Simulation summary

PBEsol predicts that Al2SiO5 [C2/c] has a total energy with respect to the P$\bar{1}$ structure of 50.22 meV atom⁻¹. EAM (force field) gives CuAl [Pm$\bar{3}$m] a total energy with respect to the P$\bar{1}$ structure of -53.23 meV atom⁻¹.